{"formula": "TlMnAlF₆", "sg": "P312, No. 149", "xc": "r2SCAN+U", "average volume per atom [Å³ per atom]": 16.2}
{"formula": "NiPt₇Cu₄", "sg": "P3̄m1, No. 164", "xc": "r2SCAN", "average volume per atom [Å³ per atom]": 13.9}